At the r²SCAN level, tetragonal Mo3Si4 (space group I4/mmm) shows a mass per unit volume of 6.94 g cm⁻³, an energy relative to competing phases of 34 meV atom⁻¹, a cohesive energy per atom of 5.49 eV/atom and a density of states at the Fermi energy of 0.24 per eV per atom.
According to GGA-PBEsol, orthorhombic Th2B3C2 (space group Cmmm) has a mass per unit volume of 9.40 g cm⁻³ and a density of states at the Fermi energy of 0.29 per eV per atom.
According to r²SCAN, TaW3C4 (space group P-6m2) has a mass per unit volume of 15.19 g cm⁻³, an energy relative to competing phases of 118 meV atom⁻¹, a cohesive energy per atom of 7.98 eV/atom and a density of states at the Fermi energy of 0.33 per eV per atom.
According to r²SCAN, Na2NiP2 (space group P21/c) has a mass per unit volume of 3.40 g cm⁻³, a cohesive energy per atom of 3.20 eV/atom and a density of states at the Fermi energy of 0.061 per eV per atom.
At the r²SCAN level, rhombohedral Ba2Mg(BO3)2 (space group R-3m) shows a mass per unit volume of 5.05 g cm⁻³, an energy relative to competing phases of -32 meV atom⁻¹ and a cohesive energy per atom of 6.22 eV/atom.
According to r2SCAN+D4, Nb2O2Br3Cl (space group P1) has a mass per unit volume of 4.53 g cm⁻³ and an energy relative to competing phases of 0 meV atom⁻¹.
At the r2SCAN+rVV10 level, Hg3Ga2Te5Br2 (space group Amm2) shows a mass per unit volume of 6.51 g cm⁻³ and a cohesive energy per atom of 2.38 eV/atom.
At the r²SCAN level, Na3BH4 (space group I-4m2) shows a mass per unit volume of 1.00 g cm⁻³, an energy relative to competing phases of 92 meV atom⁻¹, a cohesive energy per atom of 2.57 eV/atom and a density of states at the Fermi energy of 0.15 per eV per atom.
According to r²SCAN, tetragonal PtHg2 (space group P4/mmm) has a mass per unit volume of 14.78 g cm⁻³, an energy relative to competing phases of 19 meV atom⁻¹, a cohesive energy per atom of 2.31 eV/atom and a density of states at the Fermi energy of 0.30 per eV per atom. Experiment gives it a density of 15.6 g/cm³ (PtHg2 type, tetragonal, calculated from lattice parameters).
At the r²SCAN level, orthorhombic YRuB2 (space group Pnma) shows a mass per unit volume of 7.06 g cm⁻³, an energy relative to competing phases of 2 meV atom⁻¹, a cohesive energy per atom of 6.35 eV/atom and a density of states at the Fermi energy of 0.63 per eV per atom.
At the r2SCAN+rVV10 level, rosiaite-type strontium metaantimonate shows a mass per unit volume of 5.49 g cm⁻³, an energy relative to competing phases of -86 meV atom⁻¹ and a cohesive energy per atom of 4.87 eV/atom.
At the r²SCAN level, cubic LiScAl2 (space group F-43m) shows a mass per unit volume of 2.60 g cm⁻³, a cohesive energy per atom of 3.40 eV/atom and a density of states at the Fermi energy of 0.314 per eV per atom.
At the GGA-PBE level, ReGa3 (space group P63/m) shows a mass per unit volume of 8.34 g cm⁻³, an energy relative to competing phases of 275 meV atom⁻¹, a cohesive energy per atom of 3.76 eV/atom and a density of states at the Fermi energy of 0.40 per eV per atom.
At the GGA-PBEsol level, orthorhombic TiRhP (space group Pnma) shows a mass per unit volume of 7.49 g cm⁻³ and a density of states at the Fermi energy of 0.17 per eV per atom.
At the r2SCAN+D3 level, tetragonal BaGa2Cl4 (space group P4/mmm) shows a mass per unit volume of 3.10 g cm⁻³ and an energy relative to competing phases of 264 meV atom⁻¹.
According to r2SCAN+rVV10, monoclinic Cs2CdPb4 (space group C2) has a mass per unit volume of 6.06 g cm⁻³ and a cohesive energy per atom of 2.37 eV/atom.